According to r2SCAN+rVV10, ZrCl4 adsorbed on bare IrO2(110) (coverage 0.83 per nm², reacted: split into ZrCl3 (on Ir and O) and Cl (on Ir), 1 Zr-Cl bond opened) (remark: this method missed its lab check; the thin slab distorts; other products may be lower) has a reactive chemisorption energy, gas-phase reference (negative = exothermic) of -5.98 eV.

According to transition-state theory on RPBE//r2SCAN+rVV10, the ligand transfer F* + TaCl5 → Cl* + TaFCl4, which hands Cl to a top Al atom (originally bonded to 3 O and 3 F) on fluorinated α-Al2O3(0001) with 15.3 F/nm² (1.37 nm² surface cell) (remark: r2SCAN+rVV10 missed its lab check on barriers; a lower path may exist; a surface atom is also pulled from its site) has a base-10 logarithm of the forward rate per unoccupied site in s⁻¹, from the gas at 1 Torr, 150 °C of -30.4, a base-10 logarithm of the forward rate per unoccupied site in s⁻¹, from the gas at 1 Torr, 250 °C of -24.4 and a base-10 logarithm of the forward rate per unoccupied site in s⁻¹, from the gas at 1 Torr, 350 °C of -20.3.

At the r2SCAN with semicore states level, an O atom (bonded to 4 Ga at 1.85 to 2.16 Å) in amorphous Ga2O3 (sample 6, generated by quenching, no defect introduced) (remark: such values missed their lab check; a learned potential made the glass) shows a ¹⁷O NMR quadrupolar coupling parameter C_Q of 2.08 MHz.

According to HSE06 (partly with r2SCAN force constants) + T-matrix and Boltzmann transport, Ca_Ga in indium gallium zinc oxide (space group R3m, No. 160) (ordered model, q = -1, n_def = 1×10²⁰ cm⁻³, without phonon-carrier scattering) (remark: the same calculation in r2SCAN missed its lab check on dopants that give free carriers; the defect's scattering is probably a little low; the real, disordered material conducts heat much less well) has an average defect scattering rate of 1.5 THz phonons from the force-constant difference alone of 0.73 ns⁻¹ and an average defect scattering rate of 2 THz phonons from the force-constant difference alone of 4.9 ns⁻¹.